Simulation summary

At the r2SCAN meta-GGA level, H_i near SiO2/4H-SiC on the polar (0001) and (0001̄) faces (model 3) (3.1 Å into the amorphous SiO2 from interface 1, the Si face, (0001), of 4H-SiC against SiO2, bonded to 1 O at charge +1, bonded to 1 Si at charge -1, Fermi level at the VBM of 4H-SiC, against H2 molecules) (remark: one site in one model; its rebonding leaves an atom further out short of a bond; the defect moves or rebonds away from this site; not checked against measurements) shows a defect formation energy in charge state 0 of 1.55 eV.
According to HSE06 hybrid DFT, an N vacancy near the interface of Si3N4 on the polar faces of Al0.25Ga0.75N (5.0 Å into the amorphous Si3N4 from interface 1, the metal face, (0001), of Al0.25Ga0.75N against Si3N4, at a site bonded to 3 Si, Fermi level at the VBM of Al0.25Ga0.75N, against N2 molecules) (remark: one site in one model; includes a wider rearrangement of the stack; its rebonding leaves an atom further out short of a bond; not checked against measurements) has a defect formation energy in charge state +3 of -5.36 eV.
According to rev-vdW-DF2, SiOC(CF3)(CHC(CF3)(O))/Rh(100) (remark: this method missed its lab check) has a formation energy w.r.t. H2O(g), CH4(g), SiH4(g), HF(g) and H2(g) of 5.98 eV.
According to r²SCAN+rVV10//rev-vdW-DF2, CH2CH2I on Cl-precovered Ru(0001) (5.9 Cl/nm²) (in-plane cell area 1.02 nm²) (remark: the same calculation in rev-vdW-DF2 missed its lab check on clean surfaces) has an E_form (ref. CH4(g), HI(g), H2(g)) of 1.12 eV.
According to optB88-vdW//rev-vdW-DF2, CHNC(CH3)NC* on Al/Ru-terminated RuAl(110) (remark: the same calculation in rev-vdW-DF2 missed its lab check) has an E_form (ref. CH4(g), NH3(g), H2(g)) of 4.14 eV.
According to optB88-vdW//rev-vdW-DF2, atomic O adsorbed on Ru/Si-terminated CsCl-type RuSi(110) precovered with 12.3 Si per nm² (in-plane cell area 0.97 nm²) (remark: the same calculation in rev-vdW-DF2 missed its lab check on clean surfaces) has a ΔEf [H2O(g)/H2(g) reference] of -1.98 eV and a ΔE_ads relative to the clean surface (positive = weaker adsorption) of -1.65 eV.
At the r2SCAN meta-GGA level, an O vacancy near the interface of Hf0.5Zr0.5O2/SiO2 on Si(001) (0.1 Å into the amorphous Hf0.5Zr0.5O2 from interface 2, the first interface of SiO2 with Hf0.5Zr0.5O2, at a site bonded to 1 Si + 2 Zr, Fermi level at the VBM of Si, against O2 molecules) (remark: one site in one model; not converged with the cell's size; not checked against measurements) shows a defect formation energy in charge state 0 of 5.64 eV and a defect formation energy in charge state -1 of 6.58 eV.
At the optB88-vdW//rev-vdW-DF2 level, c-[CH(SiCl)CHCHCHCH] adsorbed on Mo5Si3(110) with Si termination (remark: the same calculation in rev-vdW-DF2 missed its lab check) shows a formation energy ΔEf with respect to gaseous HCl, SiH4, CH4 and H2 of 3.37 eV.
At the HSE06 hybrid DFT level, a-In-Ga-O (In:Ga = 1:2) containing an O_i defect (site whose q = 0 relaxed structure is a peroxide, Ga–O distances 1.91 and 1.94 Å to one O and 1.99 and 2.03 Å to its partner, n-type limit with EF at the CBM, ½O2 reservoir) (remark: a learned potential made the glass; not checked against measurements, and a related check on crystals missed; a single hole may be bound too weakly; one site in one model; includes a lasting rearrangement of the glass) shows a formation energy in charge state -1 of 0.37 eV.
According to HISS, interstitial O near the interface of amorphous HfO2 on amorphous InGa3Zn2O8 (0.3 Å into the amorphous InGa3Zn2O8 from interface 1, bonded to 1 O + 2 Zn at charge +1, bonded to 2 Hf + 2 Zn at charge -2, Fermi level at the VBM of amorphous InGa3Zn2O8, against O2 molecules) (remark: one site in one model; includes a wider rearrangement of the stack; not checked against measurements) has a defect formation energy in charge state -1 of 3.40 eV and a defect formation energy in charge state -2 of 5.46 eV.
At the RPBE//rev-vdW-DF2 level, the N-precovered (7.2 atoms/nm²) Si termination of tetragonal WSi2(112) with one H adatom added (in-plane cell area 1.24 nm²) (remark: the same calculation in rev-vdW-DF2 missed its lab check on clean surfaces; the surface itself rearranges) shows an energy of formation from H2(g) of -0.48 eV and a ΔE_ads relative to the clean surface (positive = weaker adsorption) of 0.04 eV.
At the HSE06 hybrid DFT level, In on Al's site near the interface of Al2O3 on As-terminated In0.5Ga0.5As(001) (0.2 Å into the amorphous Al2O3 from interface 1, the upper As-terminated (001) face of In0.5Ga0.5As against Al2O3, at a site bonded to 1 As + 4 O, Fermi level at the VBM of In0.5Ga0.5As, against tetragonal In and fcc Al) (remark: one site in one model; includes a wider rearrangement of the stack; not converged with the cell's size; a hybrid's energy for a metal is a doubtful reference; not checked against measurements) shows a defect formation energy in charge state 0 of 2.77 eV, a defect formation energy in charge state -1 of 3.20 eV and a defect formation energy in charge state -2 of 3.80 eV.
According to HSE06 hybrid DFT, F interstitial in amorphous In-Ga-Zn-O (In:Ga:Zn = 1:2:1) (site where it relaxes to a fluoride ion in the -1 charge state, d(F–Ga) = 2.03 Å, d(F–In) = 2.32, 2.58 Å, EF = EC, μ_F = ½E(F2)) (remark: a learned potential made the glass; not checked against measurements; one site in one model) has a formation energy in charge state -1 of -3.24 eV.
According to rev-vdW-DF2, Ni(iPr-dad) adsorbed on Al-terminated Ni2Al3(10-11) (iPr-dad: 1,4-diisopropyl-1,4-diazabutadiene) (remark: this method missed its lab check) has a formation energy ΔEf with respect to solid nickel and gaseous CH4, NH3 and H2 of 4.58 eV.
At the HISS level, fluorine incorporated in place of oxygen in an amorphous In-Ga-O network (In-to-Ga ratio of 1 to 5) (O site, pre-defect bonds 1.84/1.87 Å to Ga and 2.09 Å to In, EF = EC, vs. ½F2 and ½O2) (remark: a learned potential made the glass; not checked against measurements; one site in one model; includes a lasting rearrangement of the glass) shows a formation energy in charge state +1 of -0.55 eV.
According to rev-vdW-DF2, Ir(CH2CHCHCH2)Cp adsorbed on Ir(111) precovered with 7.4 O per nm² (in-plane cell area 1.61 nm²) (remark: this method missed its lab check on clean surfaces) has a formation energy (against Ir(CH2CHCHCH2)Cp(g)) of -1.13 eV and a ΔE_ads relative to the clean surface (positive = weaker adsorption) of -0.12 eV.
According to r2SCAN meta-GGA, an O-vacancy defect close to the Al2O3 (amorphous)/ZnO(11-20) heterointerface (site with bonds to 3 Al in the amorphous Al2O3 layer, 4.2 Å from interface 2, EF at the top of the ZnO valence band, with respect to O2 molecules) (remark: one site in one model; not checked against measurements) has a defect formation energy in charge state +1 of 5.18 eV and a defect formation energy in charge state 0 of 6.95 eV.
At the HISS level, an O vacancy near the interface of SiO2 on Si3N4 (model 2) (z = 1.3 Å into a-SiO2 (z = 0 at interface 1), bonding neighbors: 2 Si, EF = 0 at the a-Si3N4 VBM, O2 molecules as chemical potential reference) (remark: one site in one model; not checked against measurements) shows a defect formation energy in charge state 0 of 6.35 eV.
According to rev-vdW-DF2, CCCHCC adsorbed on Al/Co-terminated CoAl(110) precovered with 4.4 O per nm² (0.91 nm² cell) (remark: this method missed its lab check on clean surfaces; the layer rearranges into a lower form than its reference) has a ΔEf [CH4(g)/H2(g) reference] of 6.85 eV and a ΔE_ads relative to the clean surface (positive = weaker adsorption) of -0.08 eV.
At the HISS level, interstitial H near the interface of pseudomorphic Al0.5Ga0.5N on GaN(0001) (2.7 Å into the GaN from interface 1, the Ga face, (0001), of GaN against Al0.5Ga0.5N, bonded to 1 N at charge +1, bonded to 3 Ga at charge -1, Fermi level at the VBM of GaN, against H2 molecules) (remark: one site in one model; not checked against measurements) shows a defect formation energy in charge state +1 of -1.15 eV and a defect formation energy in charge state 0 of 3.14 eV.
According to r²SCAN+rVV10//rev-vdW-DF2, Al(CH3)2Cl2 adsorbed on Al/Cu-terminated η2-CuAl(001) (axes b < c < a) (remark: the same calculation in rev-vdW-DF2 missed its lab check; some starts fell apart, so it may be short-lived) has a formation energy ΔEf with respect to solid aluminum and gaseous CH4, HCl and H2 of -3.16 eV.
According to HISS, C_i near the a-HfO2/a-In3GaZn2O8 interface (0.9 Å into the amorphous In3GaZn2O8 from interface 2, bonded to 3 O at charge +4, bonded to 1 In + 2 O at charge +2, Fermi level at the VBM of amorphous In3GaZn2O8, against graphite) (remark: one site in one model; includes a wider rearrangement of the stack; not converged with the cell's size; its depth differs with its charge; not checked against measurements) has a defect formation energy in charge state +4 of -10.54 eV.
According to RPBE//rev-vdW-DF2, SiH3SiH2 adsorbed on Mo(321) precovered with 5.4 Si per nm² (1.11 nm² cell) (remark: the same calculation in rev-vdW-DF2 missed its lab check on clean surfaces; a bond is so stretched that an adsorbate may be little more than its pieces) has a ΔEf [SiH4(g)/H2(g) reference] of -1.87 eV.
At the rev-vdW-DF2 level, SiH3SiHSiH3 adsorbed on Si-terminated TaSi2(10-12) precovered with 6.5 I per nm² (1.53 nm² cell) (remark: this method missed its lab check on clean surfaces; the surface itself rearranges; the layer rearranges into a higher form than its reference, and a lower one may exist; an adsorbate has partly split; the search may have missed a lower arrangement of the layer) shows a ΔEf [SiH4(g)/H2(g) reference] of 0.49 eV.